First-principles data

At the r2SCAN+rVV10 level, one triplet O2 molecule in amorphous-phase ZrSiO$_4$ (at one cell's bottleneck, in a ring of 1 Zr, 5 Si and 6 O atoms, centred 1.55 Å from the nearest atom of the undisturbed glass, closest contact O to Zr 2.33 Å, at the transition state) (remark: a learned potential made the glass; the search can miss sites where the gas takes an electron or reacts; a lower path may be missing) shows a guest harm. vib. freq. (highest, glass fixed) of 1480 1/cm, a 2nd highest guest harmonic frequency in the frozen-host approximation of 350 1/cm, a rigid-host harmonic frequency ω of guest mode 3 (in descending order of frequency) of 310 1/cm, a rigid-host harmonic frequency ω of guest mode 4 (in descending order of frequency) of 290 1/cm and a rigid-host harmonic frequency ω of guest mode 5 (in descending order of frequency) of 260 1/cm.
According to r2SCAN+rVV10, one NO molecule in amorphous Si$_{28}$B$_{24}$N$_{54}$C$_8$H$_{10}$ cell representing SiBCN with 8 at.% H (at one cell's bottleneck, in a ring of 5 Si, 2 B and 7 N atoms, centred 1.27 Å from the nearest atom of the undisturbed glass, closest contact N to H 2.08 Å, at the transition state) (remark: the glass is a bond-switching model; the search can miss sites where the gas takes an electron or reacts; for the intact gas, which may also react with the glass) has a guest harm. vib. freq. (highest, glass fixed) of 1770 1/cm, a 2nd highest guest harmonic frequency in the frozen-host approximation of 410 1/cm, a rigid-host harmonic frequency ω of guest mode 3 (in descending order of frequency) of 240 1/cm, a rigid-host harmonic frequency ω of guest mode 4 (in descending order of frequency) of 210 1/cm and a rigid-host harmonic frequency ω of guest mode 5 (in descending order of frequency) of 190 1/cm.
At the r2SCAN+rVV10 level, one Ne atom in amorphous-phase Ga$_2$O$_3$ (at one cell's bottleneck, in a ring of 5 Ga and 5 O atoms, centred 1.52 Å from the nearest atom of the undisturbed glass, closest contact Ne to O 2.22 Å, at the transition state) (remark: a learned potential made the glass; bonds of the glass change) shows a guest harm. vib. freq. (highest, glass fixed) of 390 1/cm and a 2nd highest guest harmonic frequency in the frozen-host approximation of 320 1/cm.
According to r2SCAN+rVV10, one He atom in amorphous LaAlO3 (at one cell's lowest site, centred 2.49 Å from the nearest atom of the undisturbed glass, closest contact He to O 2.57 Å, at rest) (remark: a learned potential made the glass; a lower site may be missing) has a guest harm. vib. freq. (highest, glass fixed) of 340 1/cm, a 2nd highest guest harmonic frequency in the frozen-host approximation of 300 1/cm and a rigid-host harmonic frequency ω of guest mode 3 (in descending order of frequency) of 230 1/cm.